First-principles data

formula & space group & functional & mass that the first step gives off as O2 [%] \\
\hline
BiTiNbO$_{6}$ & Pna2$_{1}$, orthorhombic & r2SCAN+U & 5.4 \\